DFT results

Q: What does WC give for Cu8TeSe3S4 in #1 (remark: doubtful: it includes the strain energy of another functional's geometry)?
A: The energy of mixing from Cu2TeS and Cu2SeS in the Cmc21 structure is 1.179 meV/atom.